Calculated properties

α-Zn2SiO4, substitutional gallium on the zinc site (site 2 of 2), 1-in-12 replacement by DFT-HSE06 (remark: doubtful: it includes the strain energy of another functional's geometry) => substitution energy 1.6 eV
BaLa2ZnS5 (space group I4/mcm), substitutional cerium on the lanthanum site, 1-in-8 replacement by DFT-PBEsol => substitution energy 0.7 eV
HgZn6S5Se2 (space group Cm), substitutional arsenic on the sulfur site (site 1 of 5), 1-in-15 replacement by r2SCAN+D4 (remark: doubtful: it includes the strain energy of another functional's geometry) => substitution energy 2.6 eV
GaBiO4 (space group Cmmm), substitutional chlorine on the oxygen site (next to 1 Bi and 2 Ga), 1-in-16 replacement by MACE-MPA-0 (machine-learned potential) => substitution energy 0.6 eV
WAl5 (space group P6322), substitutional iron on the aluminum site (site 2 of 3), 1-in-40 replacement by MACE-MPA-0 (machine-learned potential) => substitution energy 0.2 eV
RaCd2Sb2 (space group P-3m1), Au substituting for Cd, 1 in 12 by DFT-HSE06 (remark: doubtful: it includes the strain energy of another functional's geometry) => substitution energy 0.8 eV
CaGeO3 perovskite (space group Pnma), substitutional palladium on the calcium site, 1-in-8 replacement by DFT-r2SCAN => substitution energy 7.9 eV
V2Te (space group P4/nmm), substitutional iodine on the tellurium site, 1-in-8 replacement by DFT (LDA) (remark: doubtful: it includes the strain energy of another functional's geometry) => substitution energy 0.3 eV
BeHg3Zn2Te6 (space group Cm), Cl substituting for Te (next to 1 Hg and 3 Zn), 1 in 18 by PET-OMat-S (machine-learned potential) => substitution energy -0.5 eV
ferroelectric orthorhombic ZrO2, substitutional indium on the zirconium site, 1-in-8 replacement by DFT-r2SCAN => substitution energy 8.1 eV
TiCoPtGa (space group R3m), substitutional silicon on the gallium site, 1-in-8 replacement by DFT-PBEsol => substitution energy 0.0 eV
Rh2CuSi (space group Fm-3m), substitutional ruthenium on the rhodium site, 1-in-16 replacement by r2SCAN+SOC (remark: doubtful: it includes the strain energy of another functional's geometry) => substitution energy 0.7 eV
Sc2C (space group P-3m1), substitutional iridium on the scandium site, 1-in-18 replacement by r2SCAN+D3(BJ)-ATM+SOC => substitution energy 0.6 eV
BaMn2Ge2 (space group I4/mmm), K substituting for Ba, 1 in 5 by MACE-MPA-0 (machine-learned potential) => substitution energy 1.5 eV
alpha-MoB2 (space group P6/mmm), substitutional gallium on the molybdenum site, 1-in-8 replacement by r2SCAN+SOC => substitution energy 2.8 eV
Ti3MoSi4 (space group Pmmm), substitutional rhenium on the molybdenum site, 1-in-4 replacement by DFT-HSE06 => substitution energy 0.5 eV
Cu2C3S3 (space group P-1), substitutional cadmium on the copper site (site 3 of 3), 1-in-8 replacement by SCAN+rVV10 (remark: doubtful: it includes the strain energy of another functional's geometry) => substitution energy -0.2 eV
delta′-NbN, substitutional arsenic on the niobium site, 1-in-24 replacement by DFT-HSE06 => substitution energy 5.7 eV
MgPd7Sb2As2 (space group C2/m), substitutional lead on the arsenic site, 1-in-8 replacement by DFT-r2SCAN (remark: doubtful) => substitution energy 0.7 eV
6R-TaS2, substitutional chromium on the tantalum site (site 1 of 2), 1-in-8 replacement by DFT-r2SCAN (remark: doubtful: it includes the strain energy of another functional's geometry) => substitution energy 0.6 eV
rhombohedral UCdO4, substitutional gallium on the cadmium site, 1-in-4 replacement by DFT-r2SCAN => substitution energy -0.3 eV
MgCd5Te6 (space group P-4m2), substitutional selenium on the tellurium site (site 1 of 3), 1-in-12 replacement by DFT-r2SCAN => substitution energy -0.3 eV
ScPd6Sb (space group P4/mmm), substitutional germanium on the antimony site, 1-in-4 replacement by DFT-HSE06 => substitution energy 0.3 eV
orthorhombic GeSe, substitutional bismuth on the selenium site, 1-in-16 replacement by r2SCAN+rVV10 => substitution energy 1.8 eV
In2Al4P3As3 (space group P3m1), substitutional germanium on the indium site (next to 3 As and 1 P), 1-in-8 replacement by DFT-r2SCAN => substitution energy 1.3 eV
Ba2Nb5O9 (space group P4/mmm), substitutional calcium on the barium site, 1-in-4 replacement by DFT-HSE06 => substitution energy 0.8 eV
Y6BiP2Te3 (space group P-1), substitutional scandium on the yttrium site (next to 1 Bi, 2 P and 3 Te), 1-in-18 replacement by DFT-HSE06 => substitution energy 0.7 eV
Sn3Ge3Si10 (space group Cm), substitutional arsenic on the germanium site (site 1 of 3), 1-in-6 replacement by DFT (LDA) (remark: doubtful: it includes the strain energy of another functional's geometry) => substitution energy 0.2 eV
cubic SrTiO3 (space group Pm-3m), Y substituting for Ti, 1 in 8 by PET-OMat-S (machine-learned potential) => substitution energy 2.5 eV
Ca2Ga2O5 (space group Ima2), C substituting for O (4-fold site), 1 in 20 by DFT-HSE06 => substitution energy 8.1 eV
Ti3Pd5 (space group P4/mmm), substitutional sodium on the titanium site (next to 10 Pd and 4 Ti), 1-in-12 replacement by DFT-PBEsol => substitution energy 2.8 eV
Cd3Zn3S4Te2 (space group P3m1), Cl substituting for Te (site 2 of 2), 1 in 8 by DFT-r2SCAN => substitution energy 0.4 eV